Simulation summary

According to HSE06@PBE, a 2D slab of indium monoselenide has an ionization potential of 5.82 eV. According to PBE, monoclinic Y3V8MnGe10 (Cm, #8) has a lattice constant a of 18.70 Å, a lattice constant b of 5.234 Å, a lattice constant c of 7.966 Å and a β of the conventional cell of 115.0 °. At the r2SCAN level, HfW2Ti5C8 (C2/m) (+3.38% shear strain between [010] and [001]) shows a mean distance to the nearest neighbour of 2.153 Å, a shortest distance from C to its first shell of neighbours of 2.128 Å and a longest distance from C to its first shell of neighbours of 2.262 Å. According to PET-OMAD-S (machine-learned potential), Hf4TiN5 (C2/m) has a shear modulus (Hill average) of 153.6 GPa, a Young's modulus (Hill average) of 379.1 GPa, a Poisson's ratio (Hill average) of 0.234, a longitudinal speed of sound in a polycrystal of 5.938 km/s, a transverse speed of sound in a polycrystal of 3.498 km/s and an elastic Debye temperature of 518.8 K.